DFT results

C(CH<sub>3</sub>)(NCH<sub>3</sub>)N(CH<sub>3</sub>)Si ring adsorbed on Co(0001) by rev-vdW-DF2 -> closest N(ads)–Co(surf) contact 1.96 Å, closest C(ads)–Co(surf) contact 2.07 Å, closest Si(ads)–Co(surf) contact 2.19 Å, largest C-N bond length inside the adsorbate 1.48 Å, C–C bond length in the adsorbate 1.53 Å, d(C–Si) in the adsorbate 2.35 Å